1. orthorhombic Cr3CN(001) surface (space group Cmcm): r²SCAN surface energy per unit area 1.75 J m-2